Q: What does the study of a defect in HSE06 (with r2SCAN's lattice and size correction) give for Ge(Bi) in bismuth oxyselenide (Bi2O2Se) in I4/mmm?
A: The donor level below the CBM (HSE06) is 0.29 eV, the defect acceptor ionization energy EA − EV calculated with HSE06 is 0.80 eV and the HSE06 energy separation between the deepest defect level and the nearest band edge is 0.29 eV.

Q: What does the study of a defect in HSE06 (with r2SCAN's lattice and size correction) give for Sb(Zr) in ferroelectric orthorhombic zirconia?
A: The donor level below the CBM (HSE06) is 2.27 eV, the defect acceptor ionization energy EA − EV calculated with HSE06 is 3.23 eV and the HSE06 energy separation between the deepest defect level and the nearest band edge is 2.27 eV.